First-principles data

Task: estimate the TM result for a (100) slab of V-phase Sc$_2$AlSi$_2$ (19.6 Å film) (remark: doubtful: it includes the strain energy of another functional's geometry).
Answer: specific surface energy 1.8 J/m²